Si on C's site near the interface of SiO2 on the polar faces of 4H-SiC, 3.0 Å into the 4H-SiC from interface 2, the C face, (000-1), of 4H-SiC against SiO2, at a site bonded to 4 Si by DFT-r2SCAN (remark: one site in one model; the same calculation in HSE06 missed its lab check) -> trap energy ET − EV for the +1/0 transition, with EV of 4H-SiC 0.12 eV